DFT results

According to r2SCAN, La2Ni4SnAs3 [P-4m2] has a density of electronic states at εF of 0.55 per eV per atom.
According to r2SCAN, Cu3AuAl2 [C2/m] has a density of electronic states at εF of 0.22 per eV per atom.